Simulation summary

According to r2SCAN+U+rVV10, Cs2AgCuBr4Cl2 [#139] has a V/N of 29 Å³ per atom.

According to r²SCAN, Sc5Mg2Fe2 [#64] has an ωp of 2.38 eV, a Fermi-surface rms average of vF of 2.64 ×10⁵ m/s, a ρ0λ product of 24.7 ×10⁻¹⁶ Ω m², a minimum plasma frequency of 2.26 eV, an ωp,max of 2.60 eV and a figure of merit ρλ along the optimal transport axis of 21.9 ×10⁻¹⁶ Ω m².

According to r²SCAN, Ir5In6 [#71] has a calculated Eg^SOC of 0.00 eV.

At the r²SCAN level, La2Pd4Pt2Ge [#139] shows a volume-normalized absorption cross section of a small nanosphere in water (400–700 nm) of 16 μm²/μm³ and a volume-normalized absorption cross section of a small nanosphere in water (700–1350 nm) of 5.4 μm²/μm³.